DFT results

Crystal  Space group  Method  Remark  Result
Zr4Al3  P6/mmm  RPBE + defect scattering theory  not checked against measurements  residual resistivity per at.% excess Zr in the dilute limit, with Zr_Al antisite defects 54.9 μΩ-cm; specific residual resistivity of excess Al accommodated as Al_Zr antisites on 2d sites (dilute limit) 20.3 μΩ-cm
Al3Zr  Pm-3m  PBEsol + defect scattering theory  not checked against measurements; this defect holds the excess only below a site fraction of about 4e-05 at 400 °C  off-stoichiometry residual resistivity coefficient per at.% Zr excess, for Zr-rich material with V_Al vacancies at low defect concentration 19.4 μΩ-cm